First-principles data

A (112̄0)-oriented surface of vanadium sulfide V₂S₃ (R3̄c) (8.4 Å thick layer) was studied in PBEsol, where its surface energy equals 1.06 J/m^2. Within r2SCAN, the (100) surface of Cu2InFeSe4 (I-42m) (5.6 Å film) is found to have a surface energy of 0.77 J/m^2. The (010) surface of Fe3Al2 (Fdd2) (6.1 Å film) was studied in r2SCAN (remark: doubtful: it includes the strain energy of another functional's geometry), where its surface energy equals 2.11 J/m^2. A (100)-oriented surface of cesium silver copper bromide Cs₂AgCuBr₆ (I4/mmm) (7.4 Å thick layer) was studied in PBEsol, where its surface energy equals 0.16 J/m^2.